Calculated properties

| Formula | Case | Method | Si-Si separation at the saddle point (bond formed in the reaction) [Å] | H–Si separation at the saddle point for the bond that forms [Å] | Si–H separation at the saddle point for the bond that breaks [Å] | Si-Si separation in the transition state, bond broken in the reaction [Å] | Lower limit of the transition-state imaginary frequency [1/cm] |
|---|---|---|---|---|---|---|---|
| hydrogen-terminated silicon (110) surface with one H atom on each topmost Si | reaction SiH4 → SiH3* + H* (opening one of the surface's Si-Si bonds), simulation cell cross-section 1.25 nm² | r2SCAN+rVV10 | 2.45 | 1.80 | 1.93 | 2.50 | 638 |